Q: What does r²SCAN+rVV10 give for Rb2PbPuS4 (P2/m)?
A: The E(VB) − E(VB−1) in the spin channel of the valence-band maximum is 0.32 eV.

Q: What does r²SCAN+U give for Li2CoO3 (C2/m, monoclinic)?
A: The E(VB) − E(VB−1) in the spin channel of the valence-band maximum is 0.11 eV.

Task: estimate the r²SCAN+U result for TiNbO4 (Cm, monoclinic).
Answer: E(VB) − E(VB−1) in the spin channel of the valence-band maximum 0.11 eV

Q: What does r²SCAN+rVV10 give for K3Ce3HfS8 (R-3m, rhombohedral)?
A: The E(VB) − E(VB−1) in the spin channel of the valence-band maximum is 0.00 eV and the E_VBM − E_VBM(opposite spin) is 0.03 eV.

Q: What does r²SCAN+U give for CaFe3O5 (Cmcm)?
A: The E(VB) − E(VB−1) in the spin channel of the valence-band maximum is 0.00 eV.

Task: estimate the r²SCAN+U result for W2O2(PO4)(P2O7) (P21/c, monoclinic).
Answer: E(VB) − E(VB−1) in the spin channel of the valence-band maximum 0.00 eV

Task: estimate the r²SCAN+rVV10 result for FeIn2Te4 (I-42m, tetragonal).
Answer: E(VB) − E(VB−1) in the spin channel of the valence-band maximum 0.27 eV

Q: What does r²SCAN+rVV10 give for C20H28CoN4O12 (P-1, triclinic)?
A: The E(VB) − E(VB−1) in the spin channel of the valence-band maximum is 0.04 eV and the E_VBM − E_VBM(opposite spin) is 0.30 eV.

Q: What does r²SCAN+U give for TaVO4 (Cmmm)?
A: The E(VB) − E(VB−1) in the spin channel of the valence-band maximum is 0.26 eV.

Task: estimate the r2SCAN result for Sr6Ga2RuO12 (C2/m, monoclinic).
Answer: E(VB) − E(VB−1) in the spin channel of the valence-band maximum 0.00 eV

Q: What does r²SCAN+U+rVV10 give for Mn3GeI8 (R-3m, rhombohedral)?
A: The E(VB) − E(VB−1) in the spin channel of the valence-band maximum is 0.07 eV.

Q: What does r²SCAN+U give for FePO4 (P63mc, hexagonal)?
A: The E(VB) − E(VB−1) in the spin channel of the valence-band maximum is 0.00 eV.

Task: estimate the r²SCAN+rVV10 result for TlAgInCl6 (C2, monoclinic).
Answer: E(VB) − E(VB−1) in the spin channel of the valence-band maximum 0.13 eV

Task: estimate the r²SCAN+U+rVV10 result for Tl2MnCl3F (Immm, orthorhombic).
Answer: E(VB) − E(VB−1) in the spin channel of the valence-band maximum 0.10 eV

Task: estimate the r²SCAN+U result for SrCaMn2O6 (I-42m, tetragonal).
Answer: E(VB) − E(VB−1) in the spin channel of the valence-band maximum 0.00 eV

Task: estimate the r²SCAN+U+rVV10 result for RbFe2PdCl8 (C2/m).
Answer: E(VB) − E(VB−1) in the spin channel of the valence-band maximum 0.41 eV

Q: What does r²SCAN+U give for LaBiZnFeO6 (Pc, monoclinic)?
A: The E(VB) − E(VB−1) in the spin channel of the valence-band maximum is 0.00 eV.

Task: estimate the r²SCAN+rVV10 result for InCrSe3 (Pnma).
Answer: E(VB) − E(VB−1) in the spin channel of the valence-band maximum 0.00 eV

Task: estimate the r²SCAN+U result for Na2AlCrF8 (Cmmm, orthorhombic).
Answer: E(VB) − E(VB−1) in the spin channel of the valence-band maximum 0.00 eV and E_VBM − E_VBM(opposite spin) 1.79 eV

Q: What does r²SCAN+U give for Li2PbVCl6 (R3, rhombohedral)?
A: The E(VB) − E(VB−1) in the spin channel of the valence-band maximum is 0.00 eV.

Q: What does r²SCAN+U give for Fr2K4Fe2O5 (C2/m, monoclinic)?
A: The E(VB) − E(VB−1) in the spin channel of the valence-band maximum is 0.00 eV.

Q: What does r²SCAN+U+rVV10 give for Na3Li3CoBr8 (R-3m, rhombohedral)?
A: The E(VB) − E(VB−1) in the spin channel of the valence-band maximum is 0.10 eV.

Task: estimate the r²SCAN+U+rVV10 result for TiH2Br3 (P63/mmc, hexagonal).
Answer: E(VB) − E(VB−1) in the spin channel of the valence-band maximum 0.00 eV

Task: estimate the r²SCAN+U result for Mn2CrNpO8 (Cmm2, orthorhombic).
Answer: E(VB) − E(VB−1) in the spin channel of the valence-band maximum 0.29 eV